Cd3SSeTe (P3m1), neutral Ar interstitial, 24-atom cell, from the pure elements by PBEsol -> formation energy E$_{f}$ 2.21 eV
alpha′-gallium(III) sulfide (No. 9), (010) face, 9.8 Å thick by AM05 (remark: doubtful: it includes the strain energy of another functional's geometry) -> surface energy σ 0.44 J/m2
HfSnS$_{4}$ (No. 74) by PET-OMat-S (machine-learned potential) -> volume 24.0 A^3/atom
K$_{2}$PdC$_{2}$ (No. 164), neutral point defect K$_{i}$, 30-atom supercell, elemental reference states by PET-OMat-S (machine-learned potential) -> formation energy E$_{f}$ 0.48 eV